Simulation summary

With r²SCAN, we obtain for the (311) twin boundary in MoSi2 with the C11b structure a radius of the largest interstitial hole, to the nearest nucleus of 2.14 Å.

Calculations on the (32-52) twin boundary in WC-type TaN with r²SCAN yield a radius of the largest interstitial hole, to the nearest nucleus of 2.04 Å.

With r²SCAN, we obtain for the (023)-twin boundary in the C54 form of TiSi2 (axis convention a < b < c (shortest to longest)) a radius of the largest interstitial hole, to the nearest nucleus of 2.14 Å.

With r²SCAN, we obtain for the Σ9 (11 11 -1)/(-1-11)[1-10] asymmetric tilt grain boundary in fcc Cu a radius of the largest interstitial hole, to the nearest nucleus of 1.96 Å.